First-principles data

a-InGaZnO4, O atom (neighbours Ga at 1.87 Å (which has 4 O), Zn at 1.90 Å (3 O), Zn at 1.99 Å (4 O), In at 2.36 Å (5 O); 2.94 Å from the defect) at an O vacancy (charge +2; the missing O was bonded to 1 Ga and 2 Zn; nearest metals Zn at 2.6 Å, Zn at 2.8 Å, Zn at 2.9 Å, Ga at 2.9 Å and Ga at 3.5 Å), broadened by 1 eV, energy scale aligned to the experimental peak of ZnO by r2SCAN with half a core hole (remark: not checked against measurements; a learned potential made the glass) => peak cross-section of the O K-edge absorption (1st of 3 peaks) 1.09 Mb, peak cross-section of the O K-edge absorption (2nd of 3 peaks) 0.92 Mb, peak cross-section of the O K-edge absorption (3rd of 3 peaks) 0.83 Mb